DFT results

Crystal, Theory, Remark, Sc-C distance in the transition state (breaking bond) [Å], Net Bader charge on the adsorbate in the transition state [e], Zero-point correction to the forward barrier [eV]
reaction Sc(cyclo[CCHCHCHCH])* → Sc* + cyclo[CCHCHCHCH]* on Sc/Si-terminated ScSi(010) (axes c < a < b), rev-vdW-DF2, the saddle has no imaginary mode on a rigid slab; DFT didn't follow the whole path, 3.93, -0.87, 0.00